Simulation summary

Hf(OMe)4 adsorbed on bare W(110), intact molecule, surface coverage 0.88 nm^-2
functional: rev-vdW-DF2
shortest bond from adsorbate Hf to surface W: 2.76 Å

thermal ALD of IrSi on Si-terminated IrSi(011) (axes b < a < c) from Ir(Me-amd)(CO)2, then SiCl4, then H2, doses: 10 Pa for 2 s then 100 Pa for 10 s then 100 Pa for 10 s, with 5 s purges, Me-amd: N,N'-dimethylacetamidinate
functional: a mean-field microkinetic model on optB88-vdW//rev-vdW-DF2 (worse than guessing on published processes)
remark: this model missed its lab check; growth from the precursor alone may be false; the precursor already loosens a ligand as it lands; the model has no sink for the precursor's carbon, so any that stays limits growth; unlimited, CVD-like growth from an endless supply of gas, off the film's composition, with solid C favoured
net Ir growth per cycle (300 °C): 430 atoms/nm²
net Si growth per cycle (300 °C): 0.23 atoms/nm²
net Ir growth per cycle (400 °C): 13000 atoms/nm²
net Si growth per cycle (400 °C): 1.0 atoms/nm²

MgO (space group Fm-3m), substitutional Cu impurity at the Mg site (Cu_Mg), global-minimum configuration found for each charge state
functional: DFT-HSE06
remark: not checked against measurements
isotropic principal value of the elastic dipole (positive if it expands the crystal) (charge -1, Fermi level at the valence band top): 4.9 eV

an extra Ti atom in amorphous Ti47N33O20, relaxed from the largest voids, mean over sites
functional: PBEsol on r²SCAN geometries
remark: not checked against measurements; a learned potential made the glass
solution energy (against bulk Ti): -1.22 eV

In (space group I4/mmm)
functional: RPBE + Boltzmann transport
electron mean free path at 295 K, as ρλ over the phonon-limited resistivity (along a): 7.13 nm
electron mean free path at 295 K, as ρλ over the phonon-limited resistivity (along c): 7.03 nm
current-weighted electron mean free path at 295 K (along a): 7.53 nm
current-weighted electron mean free path at 295 K (along c): 7.46 nm

O interstitial at the asymmetric Σ75 (3 -4 0)/(2 -11 10) grain boundary in fcc Cu (misorientation 52.2°), 96 sites prescreened with a machine-learned potential, this one at rank 31 from the most stable, 1.04 solute atoms per square nanometre
functional: LAK + Landauer transport
remark: the same calculation in r2SCAN missed its lab check on pure metals' clean boundaries
specific resistance added to the clean boundary's: 0.106 fΩ m²
specific resistance: 0.308 fΩ m²
mean electron reflection probability: 26.4 %
Landauer conductance per area: 0.8583 ×10¹⁵ S/m²

(001) silicon with HfO2 over an interlayer of SiO2, O atom (bonded to 2 Si at 1.63 to 1.64 Å with an angle of 136°; 2.5 Å from the defect's centre; 0.6 Å into the amorphous SiO2 from the Si/SiO2 interface at the channel's upper face) at interstitial H (charge +1; 1.3 Å into the amorphous SiO2 from the Si/SiO2 interface at the channel's upper face) in a stack
functional: PBEsol ΔSCF on HSE06 geometries
remark: atoms' shifts narrowly missed their lab check; one small model of the interface
final-state (screening) part of the O 1s shift (relative to the mean line inside the amorphous SiO2 on the channel's upper face without the defect): -0.80 eV

isolated slab with 8 metal-atom layers built from bulk ferroelectric Pca21 HfO2 in the (001) orientation, [001] polar axis, adsorbate-free, equilibrium in-plane lattice, areas and face polarity taken before relaxation
functional: one-shot HSE06 on r²SCAN+rVV10 orbitals and geometries
remark: not checked against measurements; the film left that phase as it relaxed, and what it became depends on the search
excess energy per surface area (mean of both faces, relative to the crystal): 1.120 J/m²
energy relative to the bulk monoclinic (P21/c) phase: 300.7 meV per cation

clean Si(001)-(2×1) under +3.0% biaxial strain, reaction Ge (adatom) + Si (top layer) → Ge (top layer) + Si (adatom) (an adatom's exchange into the top layer), surface supercell of 2.51 nm²
functional: transition-state theory on rev-vdW-DF2//r²SCAN+rVV10
remark: not checked against measurements; a bare dimer is flat rather than buckled in some state; its electronic state is in doubt; on this stretched face a flat dimer may be lower
log10 of the rate constant of crossing the barrier in s⁻¹ (from the start of the path, 400 °C): 3.4
log10 of the rate constant of crossing the barrier in s⁻¹ (from the start of the path, 600 °C): 5.6
log10 of the rate constant of crossing the barrier in s⁻¹ (from the start of the path, 800 °C): 7.0
log10 of the rate constant of crossing the barrier in s⁻¹ (from the start of the path, 1000 °C): 8.0

gas-phase bond fission of IrBr2 yielding IrBr + Br
functional: ωB97M-V//ωB97X-D3(BJ)
remark: not checked against measurements; includes a large, rough spin-orbit shift
bond dissociation energy at 0 K: 3.27 eV

SiO2 on Si(001) (model 2), Si atom (bonded to 1 O at 1.68 Å and 3 Si at 2.36 to 2.39 Å; 1.7 Å from the defect's centre; 2.5 Å into the Si from the interface) at a regular Si-Si bond with added 2 H (charge 0; 1.3 Å into the Si from the interface) in a stack
functional: PBEsol ΔSCF on HSE06 geometries
remark: atoms' shifts narrowly missed their lab check; one small model of the interface; atoms move off their sites; the named bond stays whole, and another breaks; the frozen core made Si's shifts 12% too large in test molecules
core-level Si 2p binding-energy shift (relative to the same atom without the defect): -0.03 eV
initial-state part of the Si 2p shift (relative to the same atom without the defect): -0.14 eV
final-state (screening) part of the Si 2p shift (relative to the same atom without the defect): 0.11 eV

amorphous In-Ga-Zn oxide (In:Ga:Zn = 1:3:6), In atom (neighbours O at 2.10, 2.13, 2.17, 2.18 and 2.20 Å; nearest metal Ga at 3.06 Å; 5.06 Å from the defect) at an O vacancy (charge +1; the missing O was bonded to 1 Ga and 2 Zn; nearest metals Zn at 1.8 Å, Ga at 1.8 Å, Ga at 2.8 Å, Zn at 2.9 Å and Zn at 3.4 Å)
functional: HSE06 on r²SCAN geometries
remark: not checked against measurements; a learned potential made the glass; it may ionize in a larger cell; this method's Ga and In couplings were 30 to 70% too small in two measured radicals; the isotropic part lacks core polarization; this form is never the stable one in HSE06
isotropic ¹¹⁵In hyperfine coupling: 95.0 MHz
principal ¹¹⁵In hyperfine value (smallest in size): 93.0 MHz
principal ¹¹⁵In hyperfine value (middle in size): 94.0 MHz
principal ¹¹⁵In hyperfine value (largest in size): 98.0 MHz